compound, space group, system, functional, magnetic moment of Ge (at the transition state) [μB], relaxation volume (at the transition state) [Å³], shortest Ge-Zr distance (at the transition state) [Å]
zirconium, "P6₃/mmc, #194", "Ge diffusing by the vacancy mechanism, on Zr's site, paired with a vacancy of Zr", r²SCAN, 0, -16.3, 2.78